Simulation summary

An F atom (bonded to Hf of the surface) of reacted hexafluorobutadiene (split into C4F5 (on Hf and O) and F (on Hf)) on monoclinic HfO2(001) after fluorination, with 7.6 F atoms/nm² in bridge sites (coverage 0.95 per nm²) was studied in PBEsol ΔSCF on r²SCAN+rVV10 geometries (remark: not checked against measurements; one of several forms of this termination; the surface is metastable, as it has a lower form; other products may be lower), where its core-level F 1s binding-energy shift relative to F bonded to C in gaseous C4F6, F-C 1.35 Å equals -3.91 eV.

Within HSE06 hybrid DFT, a germanium-for-aluminum substitution neighboring a carbon-for-aluminum substitution in α-aluminum(III) oxide (charge +1, spin 1/2, about C3 symmetry, nucleus: Ge with 6 O at 1.85 to 1.93 Å, part of the defect, 3.6 Å from the atom with the most spin) (remark: the isotropic part lacks core polarization) is found to have a germanium-73 hyperfine tensor eigenvalue closest to zero of -0.42 MHz, a germanium-73 hyperfine tensor eigenvalue with the middle absolute value of -0.42 MHz and a largest-magnitude principal value of the ⁷³Ge hyperfine tensor of -0.56 MHz.

a bilayer of PtSSe (S-Pt-Se from the bottom) midway between AbC AbC and AbC BcA stacking (sites lettered from the bottom, anions in capitals) was studied in optB86b-vdW (remark: not checked against measurements), where its electrostatic potential jump from the vacuum below to the vacuum above equals 1201.3 mV.

Within r²SCAN-D4/SMD//B3LYP-D4, the aqueous cleavage of the Si-N bond of Si(NHSiH3)F2-NHSiH3 (a cluster model of silicon nitride) by water (helped by NH3) (3 further explicit waters, etchant at 1 mol/L, associative path) (remark: this method missed its lab check; the change with temperature is unreliable; ωB97M-V's Si-N barriers are far below those from measured etch rates) is found to have a lg(k/s⁻¹) per bond from Eyring theory at 80 °C and c(etchant) = 1 mol/L of 6.2.

bond scission in CH2CH(CH2)NC(CH2)NC(CH2)CH2* to give CH2C(CH2)NC(CH2)N* and CH2CHCH2* on NiSi(010) with a mixed Ni–Si termination (axis convention b < a < c) was studied in r²SCAN+rVV10//rev-vdW-DF2 (remark: the same calculation in rev-vdW-DF2 missed its lab check), where its reaction barrier measured from the adsorbed reactant equals 1.01 eV.

A nitrogen vacancy neighboring a carbon-for-boron substitution in h-boron nitride in P6_3/mmc, No. 194 (at the measured lattice, charge -2) was studied in r2SCAN meta-GGA (remark: such values missed their lab check), where its N 1s E_B(defective) − E_B(pristine) in the initial-state picture for an atom 1.4 Å from the defect centre equals -3.08 eV, its N 1s E_B(defective) − E_B(pristine) in the initial-state picture for an atom 1.9 Å from the defect centre equals -1.17 eV, its N 1s E_B(defective) − E_B(pristine) in the initial-state picture for an atom 2.4 Å from the defect centre equals -1.82 eV, its N 1s E_B(defective) − E_B(pristine) in the initial-state picture for an atom 2.7 Å from the defect centre equals -1.44 eV, its N 1s E_B(defective) − E_B(pristine) in the initial-state picture for an atom 2.9 Å from the defect centre equals -2.32 eV and its N 1s E_B(defective) − E_B(pristine) in the initial-state picture for an atom 3.3 Å from the defect centre equals -1.68 eV.

A Zn atom (bonded to 4 O; 2.50 Å from the defect) at interstitial H (charge -1; as a hydroxyl; nearest metals Ga at 2.4 Å, Zn at 2.5 Å, Zn at 2.5 Å, Zn at 2.7 Å and Zn at 2.7 Å) in a-GaZnO (Ga:Zn = 1:2) was studied in r2SCAN meta-GGA (remark: such values missed their lab check; a learned potential made the glass; metals trap two of the electrons, and in HSE06 such forms are almost never as stable as charge +1; includes a lasting rearrangement of the glass), where its ⁶⁷Zn quadrupole coupling constant (C_Q) equals 14.9 MHz and its electric-field-gradient (EFG) asymmetry η equals 0.03.

the pre-reaction complex of the gas-phase protonolysis MoO2I2 + (CH3)2NNH2 → MoO2(CH3N(CH3)NH)I + HI (singlet) was studied in ωB97X-D3(BJ), where its r_H–I (bond formed during the reaction) equals 2.72 Å and its H-I Mayer bond order (bond formed by the reaction) equals 0.06.

Within TASK, V_O + F near the Al2O3/In0.5Ga0.5As(001) interface with cation termination (0.1 Å into the In0.5Ga0.5As from interface 1, the upper cation-terminated (001) face of In0.5Ga0.5As against Al2O3) (remark: one site in one model; shallow levels aren't counted; includes a wider rearrangement of the stack) is found to have an equilibrium defect charge state across the full band gap of In0.5Ga0.5As of 1 e.

Within LAK ΔSCF on r²SCAN geometries, an In atom (with a share of the trapped electrons; neighbours O at 2.05, 2.06 and 2.43 Å; nearest metal In at 2.91 Å; 2.26 Å from the defect) at an O vacancy (charge 0; the missing O was bonded to 3 In; nearest metals In at 2.3 Å, In at 2.3 Å, In at 2.4 Å, In at 2.8 Å and In at 3.2 Å) in a-InZnO (In:Zn = 5:1) (remark: not checked against measurements; a learned potential made the glass) is found to have an In 3d BE shift vs. mean In BE of the defect-free film of -0.02 eV.

Within rev-vdW-DF2, adsorbed CH3CH2C on θ-CuAl2(101) with mixed Al/Cu termination is found to have a shortest C–Cu bond length between adsorbate and surface of 1.96 Å, a shortest C–Al bond length between adsorbate and surface of 1.97 Å, a largest C-C bond length inside the adsorbate of 1.53 Å and a longest intra-adsorbate C-H bond length of 1.11 Å.

Within r²SCAN+rVV10//rev-vdW-DF2, AlH3(N(CH3)3) adsorbed on Al-terminated Al3Ta(110) precovered with 8.6 CH3O per nm² (1.4 nm² cell) (remark: the same calculation in rev-vdW-DF2 missed its lab check on clean surfaces; an adsorbed state may be short-lived; it may split as it lands; the layer has a lower arrangement that the search missed; it binds differently on the clean surface) is found to have a change in adsorbate binding energy from the clean surface (positive = weakened, negative = strengthened) of 1.47 eV.